Calculations on hexagonal Y₃Rh₂Au₃ [#189] with DFT-r2SCAN yield an electron-phonon resistivity at 300 K of 29.2 micro-ohm cm.

Calculations on rhombohedral Ir₄Cu [#166] with DFT-r2SCAN yield an electron-phonon resistivity at 300 K of 7.8 micro-ohm cm.

With DFT-r2SCAN, we obtain for hexagonal AlZr₄N₃ [#194] an electron-phonon resistivity at 300 K of 63.6 micro-ohm cm.

With DFT-PBEsol, we obtain for Nd3Cu4Sn2Ge2 [Immm] an electron-phonon resistivity at 300 K of 22.8 micro-ohm cm.

Calculations on orthorhombic MgHfB₄ [#71] with DFT-r2SCAN yield an electron-phonon resistivity at 300 K of 12.5 micro-ohm cm.

With DFT-r2SCAN, we obtain for monoclinic Sc₅Se₈ [#12] an electron-phonon resistivity at 300 K of 71.6 micro-ohm cm.

Calculations on Hf2Ti2C3 [C2/m] with DFT-r2SCAN yield an electron-phonon resistivity at 300 K of 20.6 micro-ohm cm.

Calculations on monoclinic Tm₂GaGe [#11] with DFT-r2SCAN yield an electron-phonon resistivity at 300 K of 34.0 micro-ohm cm.

With DFT-r2SCAN, we obtain for monoclinic ScHf₃Si₄ [#6] an electron-phonon resistivity at 300 K of 33.1 micro-ohm cm.

With DFT-PBEsol, we obtain for monoclinic La₃CoZn [#12] an electron-phonon resistivity at 300 K of 136.6 micro-ohm cm.

Calculations on monoclinic Zr₂CuGe₂ [#12] with DFT-r2SCAN yield an electron-phonon resistivity at 300 K of 41.0 micro-ohm cm.

Calculations on orthorhombic Ba₂Bi₃ [#71] with DFT-PBEsol yield an electron-phonon resistivity at 300 K of 82.2 micro-ohm cm.

With DFT-PBEsol, we obtain for rhombohedral Ti₅Ge₂C₃ [#166] an electron-phonon resistivity at 300 K of 15.8 micro-ohm cm.

With DFT-r2SCAN, we obtain for rhombohedral Ba₃Pt₇B₂ [#166] an electron-phonon resistivity at 300 K of 27.7 micro-ohm cm.

With DFT-r2SCAN, we obtain for C15 ScAl₂ an electron-phonon resistivity at 300 K of 16.2 micro-ohm cm.

Calculations on K2Sb3Te6 [C2/m] with DFT-r2SCAN yield an electron-phonon resistivity at 300 K of 103.2 micro-ohm cm.